With DD-RSH-CAM, we obtain for Sn on Si's site in α-Si3N4 in P31c (on the 6c site with 4 N neighbours at a mean 1.74 Å) (remark: this charge state isn't settled) a d_min(Sn–N), q = +1 of 1.93 angstrom, a tin displacement from the lattice site in the +1 charge state of 0.16 angstrom, a d_min(Sn–N), q = 0 of 1.94 angstrom, a tin displacement from the lattice site in the 0 charge state of 0.09 angstrom, a d_min(Sn–N), q = -2 of 2.14 angstrom and a tin displacement from the lattice site in the -2 charge state of 1.79 angstrom.
With HSE06 hybrid DFT, we obtain for substitutional Sn on the B site in Al7BN8 in Cm (atomically ordered alloy) a d_min(Sn–N), q = +1 of 2.04 angstrom, a tin displacement from the lattice site in the +1 charge state of 0.08 angstrom, a d_min(Sn–N), q = -1 of 2.13 angstrom and a tin displacement from the lattice site in the -1 charge state of 0.18 angstrom.
Calculations on substitutional Sn on the Al site in Al3YN4 in Cm (chemically ordered alloy, 2a site, 4 N neighbors, mean bond length 1.96 Å) with HSE06 hybrid DFT yield a d_min(Sn–N), q = +1 of 2.07 angstrom, a tin displacement from the lattice site in the +1 charge state of 0.05 angstrom, a d_min(Sn–N), q = -1 of 2.18 angstrom and a tin displacement from the lattice site in the -1 charge state of 0.15 angstrom.
With DD-RSH-CAM, we obtain for substitutional Sn on the B site in zinc-blende boron nitride a d_min(Sn–N), q = 0 of 1.88 angstrom and a tin displacement from the lattice site in the 0 charge state of 0.11 angstrom.
With DD-RSH-CAM, we obtain for substitutional Sn on the Al site in w-aluminum nitride a d_min(Sn–N), q = +1 of 2.01 angstrom, a tin displacement from the lattice site in the +1 charge state of 0.01 angstrom, a d_min(Sn–N), q = -1 of 2.13 angstrom and a tin displacement from the lattice site in the -1 charge state of 0.07 angstrom.